Calculated properties

When a surface Hf atom (bonded to 6 O; 2.1 Å below the adsorbate-free surface's top heavy atom) beside reacted Ta(NtBu)(NEt2)3 (turned into C16H40N4Ta (with H from the slab, on O)) on hydroxylated (1̄11) surface of monoclinic HfO₂ with 2.3 terminal and 2.3 bridging OH groups per nm² (coverage 0.57 per nm²) is calculated with HSE06 ΔSCF on r²SCAN+rVV10 geometries (remark: its lab check passed, but had no case like this; its calibration, in a metal, may not carry over; other products may be lower; less sure, as electrons probably drifted into a level that the hole pulls down; less sure for a transition metal in a compound), the BE(Hf 4f7/2) relative to E_vac of the surface prior to adsorption (single-line experimental calibration) is 21.48 eV.